First-principles data

TASK run on interstitial H near the amorphous-SiO₂-on-amorphous-InGaZnO₄ interface (model 2), 0.4 Å into the amorphous SiO2 from interface 2, bonded to 1 O at charge +1, bonded to 1 Zn at charge -1 (remark: one site in one model; the H stays a proton, with its electrons on the stack's own atoms; its depth differs with its charge; the same calculation in HSE06 missed its lab check) finished: effective electron correlation energy, U_eff, of the defect in charge state 0 = -2.49 eV
HSE06 (relaxed in HSE06) run on O interstitial in amorphous InGaZnO₄ (cooling rate 270 K/ps), at a site where it rests at charge 0 as a peroxide ion, with O bonded to Zn at 2.02 Å, Ga at 2.06 Å, and O bonded to Ga at 1.98 Å, Zn at 2.03 Å (remark: a learned potential made the glass; not checked against measurements, and a related check on crystals missed; one site in one model; includes a lasting rearrangement of the glass) finished: effective correlation energy U = -0.28 eV
TASK run on N vacancy near the interface of a SiO₂ layer on top of Si₃N₄, 1.1 Å into the amorphous Si3N4 from interface 2, at a site bonded to 3 Si (remark: one site in one model; the defect moves or rebonds away from this site; the same calculation in HSE06 missed its lab check) finished: effective electron correlation energy, U_eff, of the defect in charge state 0 = 0.43 eV
HISS run on interstitial O in amorphous In-Ga oxide (In:Ga = 1:1), at a site where it rests at charge 0 as a peroxide ion, with O bonded to Ga at 1.90 Å, In at 2.43 Å, and O bonded to In at 2.12 Å, In at 2.14 Å (remark: a learned potential made the glass; not checked against measurements, and a related check on crystals missed; a single hole may be bound too weakly; one site in one model) finished: effective correlation energy U = -1.19 eV
HSE06 (relaxed in HSE06) run on N_O in amorphous In-Ga-Zn-O (In:Ga:Zn = 1:1:2), at an O site originally bonded to Zn at 1.97 Å, Zn at 2.07 Å, In at 2.13 Å, In at 2.29 Å (remark: a learned potential made the glass; not checked against measurements, and a related check on crystals missed; one site in one model) finished: effective correlation energy U = 0.10 eV
r2SCAN run on a C vacancy near the interface of SiO2 on 4H-SiC(11-20), 6.8 Å into the 4H-SiC from interface 2, at a site bonded to 4 Si (remark: one site in one model; the same calculation in HSE06 missed its lab check) finished: effective electron correlation energy, U_eff, of the defect in charge state +1 = 0.20 eV, effective electron correlation energy, U_eff, of the defect in charge state 0 = 1.01 eV, effective electron correlation energy, U_eff, of the defect in charge state -1 = 0.00 eV
r2SCAN run on SiO₂/GaN(11̄00) interface with a nearby oxygen vacancy, 1.4 Å into the amorphous SiO2 from interface 2, at a site bonded to 2 Si (remark: one site in one model; the same calculation in HSE06 missed its lab check) finished: effective electron correlation energy, U_eff, of the defect in charge state +1 = -0.53 eV
HSE06 run on missing O atom near the interface of amorphous Hf₀.₅Zr₀.₅O₂ with amorphous SiO₂, 2.7 Å into the amorphous Hf0.5Zr0.5O2 from interface 1, at a site bonded to 2 Hf + 1 Zr (remark: one site in one model; includes a wider rearrangement of the stack; not converged with the cell's size; a lower structure may be missing; this method missed its lab check) finished: effective electron correlation energy, U_eff, of the defect in charge state +1 = -0.41 eV
HSE06 run on Al₂O₃/Si(001) interface with a nearby oxygen vacancy, 1.4 Å into the amorphous Al2O3 from interface 1, the upper (001) face of Si against Al2O3, at a site bonded to 2 Al + 1 Si (remark: one site in one model; a nearby site is lower; a lower state of another sort isn't counted; a lower structure may be missing; this method missed its lab check) finished: effective electron correlation energy, U_eff, of the defect in charge state +1 = 0.66 eV
HISS run on missing O atom near the interface of amorphous Al₂O₃ with amorphous SiO₂, 5.9 Å into the amorphous SiO2 from interface 2, at a site bonded to 2 Si (remark: one site in one model; not converged with the cell's size; the same calculation in HSE06 missed its lab check) finished: effective electron correlation energy, U_eff, of the defect in charge state +1 = -2.25 eV
r2SCAN run on vacant O site near the interface of the HfO₂/SiO₂ stack on the (110) face of Si, 1.0 Å into the amorphous SiO2 from interface 2, the first interface of SiO2 with HfO2, at a site bonded to 2 Hf + 1 Si (remark: one site in one model; includes a wider rearrangement of the stack; the same calculation in HSE06 missed its lab check) finished: effective electron correlation energy, U_eff, of the defect in charge state +1 = -0.48 eV
HISS run on defect of charge +2 consisting of holes self-trapped as a peroxide in an amorphous oxide of indium, gallium and zinc in the atomic ratio 4:1:1, on atoms within a few Å of an O site at the top of the valence band, originally bonded to Zn at 1.98 Å, In at 2.05 Å, In at 2.13 Å (remark: a learned potential made the glass; not checked against measurements, and a related check on crystals missed; a single hole may be bound too weakly; one site in one model) finished: effective correlation energy U = -1.94 eV
r2SCAN run on interstitial O₂ in amorphous In-Ga-O (In:Ga = 3:1), at a site beside a void where it rests at charge 0 as a triplet O2 molecule, with O bonded to no metal, and O bonded to no metal (remark: a learned potential made the glass; not checked against measurements, and a related check on crystals missed; one site in one model) finished: effective correlation energy U = 0.45 eV
HSE06 run on N_O in amorphous In-Ga-Zn-O (In:Ga:Zn = 4:2:3), at an O site originally bonded to Zn at 1.90 Å, In at 2.05 Å, In at 2.19 Å (remark: a learned potential made the glass; not checked against measurements, and a related check on crystals missed; a single hole may be bound too weakly; one site in one model; may include the glass's own relaxation) finished: effective correlation energy U = -0.23 eV
HSE06 run on N_O defect in amorphous In₂O₃, at an O site originally bonded to In at 2.15 Å, In at 2.17 Å, In at 2.20 Å, In at 2.33 Å (remark: a learned potential made the glass; not checked against measurements, and a related check on crystals missed; a single hole may be bound too weakly; one site in one model) finished: effective correlation energy U = 0.11 eV
TASK run on interstitial H near the interface of amorphous Al2O3 on β-Ga2O3(-201), 1.1 Å into the amorphous Al2O3 from interface 2, bonded to 1 O at charge +1, bonded to 1 Ga at charge -1 (remark: one site in one model; the H stays a proton, with its electrons on the stack's own atoms; the same calculation in HSE06 missed its lab check) finished: effective electron correlation energy, U_eff, of the defect in charge state 0 = -3.56 eV
DD-PBE0 run on N on O's site in amorphous In-Ga oxide (In:Ga = 1:2), at an O site originally bonded to Ga at 1.84 Å, Ga at 1.88 Å, In at 2.17 Å (remark: a learned potential made the glass; not checked against measurements, and a related check on crystals missed; a single hole may be bound too weakly; one site in one model; includes a lasting rearrangement of the glass) finished: effective correlation energy U = -0.10 eV
HISS run on interstitial O₂ molecule in amorphous In-Ga-Zn oxide (In:Ga:Zn = 1:2:1), mean over sites beside voids (remark: a learned potential made the glass; not checked against measurements, and a related check on crystals missed) finished: effective correlation energy U = 0.30 eV
DD-PBE0 run on N_O in amorphous In-Ga-Zn-O (In:Ga:Zn = 2:1:3), at an O site originally bonded to In at 2.10 Å, In at 2.10 Å, Zn at 2.17 Å, In at 2.26 Å (remark: a learned potential made the glass; not checked against measurements, and a related check on crystals missed; a single hole may be bound too weakly; one site in one model) finished: effective correlation energy U = 0.05 eV
HISS run on O interstitial in amorphous Ga-Zn-O (Ga:Zn = 5:1), at a site where it rests at charge 0 as a peroxide ion, with O bonded to Zn at 2.05 Å, Ga at 2.11 Å, Ga at 2.34 Å, and O bonded to Ga at 1.83 Å (remark: a learned potential made the glass; not checked against measurements, and a related check on crystals missed; a single hole may be bound too weakly; one site in one model) finished: effective correlation energy U = -0.80 eV
r2SCAN run on H_i point defect near the interface of a-Al₂O₃ on a-InGaZn₄O₇, 2.2 Å into the amorphous InGaZn4O7 from interface 1, bonded to 1 O at charge +1, bonded to 2 Ga at charge -1 (remark: one site in one model; the same calculation in HSE06 missed its lab check) finished: effective electron correlation energy, U_eff, of the defect in charge state 0 = -3.37 eV
HSE06 run on interstitial O in a non-crystalline In-Ga-Zn mixed oxide (In:Ga:Zn = 10:1:1 by moles of metal), at a site where it rests at charge 0 as a peroxide ion, with O bonded to Zn at 2.00 Å, In at 2.14 Å, and O bonded to In at 2.17 Å, In at 2.41 Å (remark: a learned potential made the glass; not checked against measurements, and a related check on crystals missed; a single hole may be bound too weakly; one site in one model; a lower form of another sort isn't counted) finished: effective correlation energy U = -0.74 eV
DD-PBE0 run on substitutional nitrogen impurity (N_O) in an amorphous oxide of In and Zn in the atomic ratio 1:5, at an O site originally bonded to Zn at 1.94 Å, Zn at 1.94 Å, Zn at 2.03 Å, Zn at 2.14 Å (remark: a learned potential made the glass; not checked against measurements, and a related check on crystals missed; a single hole may be bound too weakly; one site in one model) finished: effective correlation energy U = 0.07 eV
HISS run on missing O atom near the interface of amorphous Al₂O₃ with amorphous InGaZnO₄, 0.7 Å into the amorphous InGaZnO4 from interface 2, at a site bonded to 1 Al + 1 Ga + 1 In (remark: one site in one model; not converged with the cell's size; a lower structure may be missing; the same calculation in HSE06 missed its lab check) finished: effective electron correlation energy, U_eff, of the defect in charge state +1 = -2.46 eV
DD-PBE0 run on interstitial O₂ molecule in amorphous In-Ga-Zn oxide (In:Ga:Zn = 5:1:3), at a site beside a void where it rests at charge 0 as a triplet O2 molecule, with O bonded to no metal, and O bonded to no metal (remark: a learned potential made the glass; not checked against measurements, and a related check on crystals missed; one site in one model) finished: effective correlation energy U = 0.40 eV
HSE06 run on defect of charge +2 consisting of holes self-trapped as a peroxide in an amorphous oxide of indium, gallium and zinc in the atomic ratio 2:3:1, on atoms within a few Å of an O site at the top of the valence band, originally bonded to Ga at 1.86 Å, Zn at 1.88 Å, In at 2.06 Å (remark: a learned potential made the glass; not checked against measurements, and a related check on crystals missed; a single hole may be bound too weakly; one site in one model; includes a lasting rearrangement of the glass; a lower form of another sort isn't counted) finished: effective correlation energy U = -0.48 eV
r2SCAN run on interstitial O near the interface of Al2O3 on GaN(0001), 3.1 Å into the amorphous Al2O3 from interface 1, the Ga face, (0001), of GaN against Al2O3, bonded to 2 Al + 1 O at charge 0, bonded to 3 Al at charge -2 (remark: one site in one model; the same calculation in HSE06 missed its lab check) finished: effective electron correlation energy, U_eff, of the defect in charge state -1 = -0.08 eV
HISS run on N on O's site in amorphous In-Ga-Zn oxide (In:Ga:Zn = 2:2:1), at an O site originally bonded to Ga at 1.83 Å, Zn at 1.99 Å, In at 2.18 Å (remark: a learned potential made the glass; not checked against measurements, and a related check on crystals missed; a single hole may be bound too weakly; one site in one model) finished: effective correlation energy U = 0.33 eV
TASK run on interstitial hydrogen near the interface of SiO₂ with Si₀.₇₅Ge₀.₂₅(001) pseudomorphically strained to Si, 8.3 Å into the Si0.75Ge0.25 from interface 1, bonded to 1 Ge + 1 Si at charge +1, bonded to 1 Si at charge -1 (remark: one site in one model; the same calculation in HSE06 missed its lab check) finished: effective electron correlation energy, U_eff, of the defect in charge state 0 = -0.30 eV
HSE06 (relaxed in HSE06) run on O interstitial in amorphous In-Zn-O (In:Zn = 5:1), at a site where it rests at charge 0 as a peroxide ion, with O bonded to In at 2.16 Å, In at 2.24 Å, and O bonded to In at 2.16 Å, In at 2.28 Å (remark: a learned potential made the glass; not checked against measurements, and a related check on crystals missed; one site in one model; includes a lasting rearrangement of the glass) finished: effective correlation energy U = -0.82 eV
HISS run on hole-induced peroxide defect in amorphous Ga₂O₃ (self-trapped holes, net charge +2), on atoms within a few Å of an O site at the top of the valence band, originally bonded to Ga at 1.76 Å, Ga at 1.83 Å (remark: a learned potential made the glass; not checked against measurements, and a related check on crystals missed; a single hole may be bound too weakly; one site in one model) finished: effective correlation energy U = -1.13 eV
HSE06 run on substitutional nitrogen impurity (N_O) in an amorphous oxide of In and Zn in the atomic ratio 1:2, at an O site originally bonded to In at 2.11 Å, In at 2.13 Å, In at 2.26 Å, In at 2.32 Å (remark: a learned potential made the glass; not checked against measurements, and a related check on crystals missed; a single hole may be bound too weakly; one site in one model; includes a lasting rearrangement of the glass) finished: effective correlation energy U = -1.25 eV